Calculated properties

Crystal; System; Method; Remark; Cation-plane spacing d(7–8), numbered inwards from the face at the positive end of the polarisation [angstrom]
isolated slab with 8 metal-atom layers built from bulk ferroelectric Pca21 HfO₂ in the (101) orientation; polar axis: c, surface substitution: O by NH, 1 per face, cell area: 36 Å²; r²SCAN+rVV10; "not checked against measurements; it may have no barrier to the lower form; only metastable"; 1.553